With optB88-vdW//rev-vdW-DF2, we obtain for *MoO2Br2 + *H → *MoO2Br + *HBr on Mo(110) (remark: the same calculation in rev-vdW-DF2 missed its lab check; only an estimate, as no saddle converged; the top lies below the separated reactants or products) a barrier height from the separately adsorbed reactants of 2.14 eV.